With r2SCAN, we obtain for Nb9Se in Cmcm an atomic volume of 18 Å3/atom.
Calculations on YbAuIn4 in Cmcm with r2SCAN yield an atomic volume of 24 Å3/atom.